RePCl9 (space group P-1, #2) / r2SCAN+rVV10 / rms atomic displacement of rhenium per Cartesian direction at 0 K 0.037 Å / rms atomic displacement of phosphorus per Cartesian direction at 0 K 0.053 Å / rms atomic displacement of chlorine per Cartesian direction at 0 K 0.064 Å
Cs2O2 (space group Immm) / r2SCAN+rVV10 / rms atomic displacement of cesium per Cartesian direction at 0 K 0.047 Å / rms atomic displacement of oxygen per Cartesian direction at 0 K 0.074 Å